Calculated properties

wurtzite aluminum nitride in P63mc, hafnium incorporated on the aluminum sublattice adjacent to titanium incorporated on the aluminum sublattice, most stable configuration of each charge state / r2SCAN meta-GGA (remark: not checked against measurements) / min eig(P_ij), elastic dipole tensor, q = +1, E_F − E_VBM = 0 (positive for expansion) 12.7 eV / elastic dipole tensor, middle principal component, q = +1, E_F at VBM, positive if the defect expands the lattice 16.9 eV / largest eigenvalue of the defect force-dipole tensor at charge +1, with the Fermi level at the valence band edge (positive when the defect expands the lattice) 17.9 eV
reaction Rh(cod)(Cp)* → Rh(cod)* + (Cp)* on Rh(111) precovered with 5.7 NH per nm², 1.57 nm² cell, cod: 1,5-cyclooctadiene / harmonic transition-state theory on RPBE//rev-vdW-DF2 (remark: the barrier may be too high, as the path starts above the reactants' lowest state; a lower path may have been missed; may be too fast, as any rise to the separated fragments isn't counted; the reactant is unbound in this method, so this means little) / log10(k_f/s⁻¹) at 200 °C -19.2 / log10(k_f/s⁻¹) at 300 °C -13.6 / log10(k_f/s⁻¹) at 400 °C -9.6
amorphous In-Zn oxide (In:Zn = 1:3), O atom (neighbours Zn at 1.96 Å (which has 4 O), Zn at 2.00 Å (5 O), In at 2.10 Å (5 O), In at 2.47 Å (6 O)), defect-free, quenched sample 7, 1 eV broadening, energy scale calibrated to ZnO's measured peak / r2SCAN with a full core hole (remark: such values missed their lab check; a learned potential made the glass) / oxygen K-edge photoabsorption onset (defined by σ reaching 0.25 Mb) 531.81 eV / center of gravity of the O K-edge absorption from 528 to 548 eV 538.27 eV / location of the 1st of 2 maxima in the O K-edge absorption cross-section 534.0 eV / position of the 2nd of 2 oxygen K-edge absorption peaks 543.8 eV
Sc(Me-amd)3 adsorbed on Al/Sc-terminated Al3Sc(111), Me-amd: N,N'-dimethylacetamidinate / detailed balance with unit sticking on optB88-vdW//rev-vdW-DF2 (remark: the same calculation in rev-vdW-DF2 missed its lab check on binding energies) / log₁₀ of the desorption rate coefficient in s⁻¹ at 200 °C -6.3 / log₁₀ of the desorption rate coefficient in s⁻¹ at 300 °C -1.3 / log₁₀ of the desorption rate coefficient in s⁻¹ at 400 °C 2.1
bare tetragonal SrTiO3(001), SrO-ended, ordered monolayer of the thiol C6H6S (R-SH → RS* + H*, R = phenyl, H* on a surface anion), surface density 2.2 molecules per nm², 2 in each cell / r2SCAN+rVV10 on rev-vdW-DF2 geometries (remark: not checked against measurements) / per-molecule reaction energy ΔE_r (from the uncoated surface and gaseous reactant, ΔE_r < 0 favorable) -2.36 eV
glassy ZrO2, one triplet O2 molecule / rev-vdW-DF2 on r2SCAN+rVV10 geometries (remark: not checked against measurements; a learned potential made the glass; the search can miss sites where the gas takes an electron or reacts; for the intact gas, which may also react with the glass; in some cells the gas reacts beyond the saddle, or a lower path may be missing, or the gas is partly an ion, which semilocal DFT favours, or some of the gas's spin passes to the glass, or a structure isn't fully relaxed, or the top is approximate, as no saddle converged, or one of the path's saddles is unconfirmed, so the barrier may be too low) / gas permeation barrier, taken as the maximum insertion energy along the easiest path through the glass with respect to the free gas (median of 5 supercells) 3.84 eV / migration barrier from the lowest-energy site to the highest saddle point on the most favorable path through the glass, median across 5 simulation cells 2.96 eV
perovskite-type BaZrO3 in which zinc replaces 1 of the zirconium atoms and lanthanum replaces 2 of the barium atoms in 8 formula units, most favorable arrangement found, cell and ions relaxed, space group P1, referred to pseudo-cubic axes a ≤ b ≤ c / DFT-LDA (remark: not checked against measurements; includes local shifts around the defects) / mean Zr polar displacement along the a axis 0.007 Å / average polar shift of Zr in the b direction 0.011 Å / average polar displacement of Zr along c 0.027 Å
pristine NiAl(110), ordered monolayer of the thiol C11H25NS (R-SH → RS* + ½ H2, R = 11-aminoundecyl) / BEEF-vdW on rev-vdW-DF2 geometries (remark: not checked against measurements; a small difference, which magnifies errors) / reaction energy ΔE_r per molecule inserted into the monolayer (from 3.46 to 4.33 molecules/nm², negative if downhill) -1.9 eV
α-cristobalite SiO2(101) with 4.9 single silanols per nm², band of the antisymmetric Hf-Cl stretch of Cl bonded to Hf (one mode per cell) at the reacting site before the step O-HfCl3* + tBuOH → O-HfCl2(OtBu)* + HCl (earlier: HfCl4 binds at O-H and loses Cl as HCl), 1.6 nm² cell / DFT (PBEsol) / mean bond length ⟨r⟩ of the stretching bonds 2.369 Å
Ga2O3(010) (β phase, clean surface), band of the rock of CH3 bonded to Si (the highest in wavenumber of 3 such; 3 modes per cell) at the reacting site after the step SiMe3(NMe2) → SiMe3* + NMe2*, 1.4 nm² supercell / r2SCAN+rVV10 (remark: not checked against measurements; the product may have lower forms) / infrared intensity per cell for polarization perpendicular to the surface 78 km/mol
silicon-rich amorphous SiN:H containing 13 at.% hydrogen (modeled as Si52N56H16), reaction Si-H + HCl → Si-Cl + H2 of one molecule with one Si-H bond, at one 1.48 Å bond picked as typical, with the attacked Si bonded to 1 H, 2 N and 1 Si, and the leaving H to 1 Si, with the molecule beside it, before it reacts / r2SCAN+rVV10 (remark: the glass is a bond-switching model) / Si–H distance for the scissile bond (attacked to departing atom) 1.51 Å / Si–Cl distance (attacked atom to the molecule's Cl) 3.53 Å / distance between the Cl of the molecule and the transferred H 1.32 Å / leaving-H to transferred-H distance 1.51 Å
gas-phase reaction Ru(CO)4(PF3) → Ru(CO)3(PF3) + CO / a collision-limit estimate on r2SCAN-D4//PBE0-D3(BJ) (remark: not checked against measurements) / maximum possible log10 k∞ at 200 °C, k∞ in s⁻¹ 0.7